Computed values

At the HISS level, N occupying the oxygen site in a-InGaZnO4 cooled from the melt at 3 K/ps (O site, original bond lengths Ga–O 1.85 Å, Zn–O 1.96 Å, In–O 2.16 and 2.38 Å) (remark: a learned potential made the glass; not checked against measurements, and a related check on crystals missed; a single hole may be bound too weakly; one site in one model) shows a correlation energy U of -1.11 eV.
At the TASK level, C_i near the SiO2/4H-SiC interface on the polar c-plane faces (0.5 Å into the 4H-SiC from interface 1, the Si face, (0001), of 4H-SiC against SiO2, bonded to 2 C + 1 Si at charge +2, bonded to 1 C + 3 Si at charge -2) (remark: one site in one model; a lower state of another sort isn't counted; the same calculation in HSE06 missed its lab check) shows an effective correlation energy U_eff at charge state 0 of 1.26 eV.